Computed values

We ran DFT-PBEsol on Si-site Mo in beta-NaFeO2-type magnesium silicon nitride (sublattice concentration 1/8) and found that its net magnetic moment of the simulation cell (spin only) is 2 μB and its maximum local spin moment is 1.438 μB.